## Bi₂CeCu₃ [P3̄m1, #164]
r2SCAN meta-GGA results
cell volume per atom: 21 Å³ per atom